Computed values

Within hybrid DFT (HSE06), orthorhombic Bi2 Cd1 Eu2 [Cmc2$_1$, No. 36] (remark: doubtful: it relaxed to a cell whose proportions differ from the given one's by over 8%) is found to have an average volume per atom of 34.7 A^3/atom.
Within vdW-DF3-opt1, monoclinic Ag1 Ca1 O2 [C2/m, No. 12] is found to have a highest Γ-point phonon frequency of the simulation cell of 461.4 cm^-1.
rhombohedral Ir2 Nb3 V3 [R32, No. 155] was studied in MACE-MPA-0 (machine-learned potential), where its average volume per atom equals 15.3 A^3/atom.
tetragonal Ca2 Ga1 In1 N2 [P4mm, No. 99] was studied in DFT (LDA), where its theoretical energy band gap equals 0.00 eV.